## orthorhombic Mg₃PtPd intermetallic (space group Cmcm), (010) slab, 15.9 Å thick layer
rev-vdW-DF2 results
work function: 2.76 eV

## Sc2PtSn (space group P21/m), (010) surface, 8.8 Å film
HSE06 results
work function: 3.75 eV

## WRh3 (space group Pm-3m), (111) surface, 11.0 Å film
vdW-DF3-opt2 results
work function: 5.44 eV

## SrBe2PAs (space group I4mm), (100) surface, 5.6 Å film
PBEsol results
remark: doubtful: the cells may differ in a second way, such as a distortion that only some of them made, so their differences needn't come from the stated change
work function: 3.90 eV

## monoclinic barium copper phosphide (BaCu₄P₂) (space group C2/m), (110) slab, 11.4 Å thick layer
PBEsol results
work function: 4.46 eV

## tetragonal ordered Sr₀.₅Ca₁.₅Zn(110) (space group P4mm), 10.5 Å thick layer
HISS results
work function: 2.93 eV

## ordered W₀.₅Mo₀.₅Ge, (112̄0)-oriented slab, ~10 Å thick
GAM results
work function: 4.19 eV

## MgYPdAg (space group F-43m), (110) surface, 16.8 Å film
v2-sregTM results
work function: 3.46 eV